First-principles data

Q: What does r2SCAN+rVV10 give for O-vacancy defect near the interface of an amorphous SiO₂ film on amorphous InGaZnO₄ (model #2) (0.5 Å into the amorphous InGaZnO4 from interface 2, total charge 0, reaction: among the atoms of the O vacancy + H2, a step that breaks In-Si, Zn-O and H-H and forms In-O, In-O, In-O, In-H, Zn-O, Zn-O and Si-H) (remark: one path at one site in one model; a more direct path may be much lower; not checked against measurements)?
A: The TS energy referenced to the separated reactants, neutral site and gas-phase H₂ is 1.41 eV.

Task: estimate the r2SCAN meta-GGA result for a defect pair of the O interstitial and a P-on-Si substitution (Oᵢ–P_Si) in β-Si₃N₄ (in its lowest form at each charge) (remark: not checked against measurements).
Answer: ε(0/−) − Ev 1.06 eV, ∂(ε(0/-1) − E_VBM)/∂P 0 meV/GPa and pressure coefficient of EC − ε(0/-1) 14 meV/GPa

Task: estimate the RPBE result for the C54 TiSi₂(001)-on-C54 TiSi₂(001) contact with 11.9 × 10¹⁴ atoms cm⁻² of interfacial fluorine (listed from the bottom up, close-packed rows parallel, with a the shortest axis and c the longest) (remark: the same calculation in r2SCAN missed its lab check; an idealized interface; the parted faces rebuild; a small or negative work is unsure; a lower structure may exist).
Answer: work of separation at the weakest cut 0.13 J m-2

Q: What does r2SCAN meta-GGA give for the Au interstitial (Auᵢ) in cubic In₂O₃ (in the lowest form on its migration path) (remark: not checked against measurements)?
A: The relaxation volume ΔV_rel of the +3 charge state, Fermi energy at the valence band edge is 20.6 Å^3 and the relaxation volume ΔV_rel of the +3 charge state, Fermi energy at the conduction band edge is 36.8 Å^3.

Task: estimate the r2SCAN+rVV10 on r2SCAN geometries result for interstitial Bi in organosilicate glass (SiCOH) with a CH3/Si ratio of 2/3 (mean over cells' lowest sites) (remark: not checked against measurements; the glass is a bond-switching model).
Answer: ε(2+/+) − Ev 0.81 eV, ε(+/0) − Ev 2.71 eV and ε(0/−) − Ev 4.85 eV

Q: What does PBEsol ΔSCF on r2SCAN+rVV10 geometries give for a surface Ru atom (bonded to 6 Al and 4 Ru, and to N and Al of the adsorbate; 0.2 Å above the adsorbate-free surface's top heavy atom; one of 2 alike) beside intact adsorbed Al(NMe2)3 on clean RuAl(110) surface (coverage 1.00 per nm²) (remark: its lab check passed, but had no case like this)?
A: The ΔBE(Ru 3d5/2) vs. the substrate peak is 0.27 eV.

Q: What does PBE0-D3(BJ)//ωB97X-D3(BJ) give for the gas-phase dissociation Co(acac)2 → Co(acac) + acac (acac: acetylacetonato) (remark: not checked against measurements)?
A: The dissociation energy at 0 K is 4.60 eV.

Task: estimate the CCSD(T)//PBE0-D3(BJ) result for the gas-phase reaction AlH2(tBu) → AlH3 + Me2C=CH2 (remark: the same calculation in ωB97M-V missed its lab check).
Answer: one-step enthalpic barrier at 298 K 120.2 kJ mol⁻¹

Q: What does rev-vdW-DF2 give for the reaction CuCl* + Al* → AlCl* + Cu* on Al-terminated θ-CuAl2(001) (remark: the saddle is only one stage's, and another may be higher; DFT didn't follow the whole path)?
A: The breaking Cu-Cl bond distance at the TS is 3.22 angstrom, the length of the forming Cl-Al bond in the transition state is 2.20 angstrom, the ν‡ (magnitude of the imaginary frequency, fixed slab) is 39 cm⁻¹, the q_ads(TS), net Bader charge is -0.85 e and the zero-point vibrational energy correction to the forward reaction barrier is -0.01 eV.

Task: estimate the PBEsol ΔSCF on r2SCAN geometries result for the N interstitial (Nᵢ) in GaAs (charge +1, atom: N with 1 Ga at 1.87 Å and 2 As at 1.90 Å, part of the defect) (remark: such values missed their lab check; one k-point can split like atoms by about 0.3 eV).
Answer: N 1s XPS chemical shift vs. N on the As site (q = 0) -0.17 eV

Task: estimate the r2SCAN meta-GGA result for La on Hf's site next to interstitial H in monoclinic HfO2 (P21/c) (net spin 0 μB at charge 0 and 1 μB at charge -1) (remark: one charge is never the lowest (negative U); one charge would lose its carrier to a band; from an extrapolated curve; such barriers missed their lab check, and real ones can be far lower).
Answer: classical barrier for electron capture at charge state 0 (configuration-coordinate diagram) 0.24 eV and ΔEb for e⁻ capture (Marcus), initial charge state 0 0.25 eV

Task: estimate the HSE06 on r2SCAN geometries result for an H atom (neighbours Zn at 1.66 Å (which has 3 O), Zn at 1.71 Å (3 O); nearest O at 2.58 and 2.72 Å) at an O vacancy holding one H (charge +1; as H on metal; the missing O was bonded to 2 In and 2 Zn; nearest metals Zn at 1.8 Å, Zn at 1.8 Å, In at 2.6 Å, In at 2.7 Å and Ga at 2.8 Å) in amorphous InGaZnO₄ quenched at 270 K/ps (remark: such values missed their lab check, which had only other elements; a learned potential made the glass).
Answer: electric quadrupole coupling constant C_Q of the ²H nucleus 0.052 MHz and electric-field-gradient (EFG) asymmetry η 0.66